Simulation summary

ZnTe:Cl (F-43m, N_Cl = 5.6×10²⁰ cm⁻³, 3.12% of Te sites), periodic array of neutral dopants, at the undoped r2SCAN+rVV10 lattice, no spin-orbit coupling; LAK on r2SCAN geometries (remark: not checked against measurements; its carriers are neither clearly free nor bound); height of the L valley above the bottom of the conduction band in the pure host: 0.255 eV